DFT results

Compound	Space group	Case	Theory	Remark	Result
HfZr4CN4	R3m	+0.5% uniaxial strain along [1-100]	r2SCAN	-	mean transverse strain ε_trans -0.130 %
Cs₆H₂ClF₃	No. 8	-	SevenNet-0 (machine-learned potential)	-	E_f -1.70 eV atom⁻¹
Ta3V3In2	I4mm	-	PBEsol	-	E_f 0.04 eV atom⁻¹
barium molybdenum oxide (Ba₃MoO₆)	No. 12	+6.75% shear strain between [100] and [010]	PBEsol	doubtful	electron band mass 0.82 m_0
Ga4Al2N5As	Cm	-	PBEsol	-	V/N 12.7 A^3/atom
chromium vanadium zinc nitride (CrV₂ZnN)	No. 123	on the lattice of CrFe2ZnN	PBEsol	-	elastic stiffness c33 468.9 GPa; elastic stiffness c44 86.91 GPa; largest single-site spin moment (m_max) 0.000 μ_B; Poisson's ratio (Hill) 0.385; longitudinal wave velocity of the polycrystalline aggregate 7.788 km/s; shear sound speed (polycrystalline) 3.368 km/s
Ti₂MnPt₂CuGa₂	No. 115	-	MACE-MPA-0 (machine-learned potential)	without LO-TO splitting	maximum zone-center phonon frequency (no LO-TO splitting) 231 1/cm
C10H10Cl4N2Pt	C2/m	at 1.5 GPa	r²SCAN+D3(BJ)	-	wavenumber of the lowest-lying optical phonon at the Brillouin zone centre (negative if imaginary) 57.69 1/cm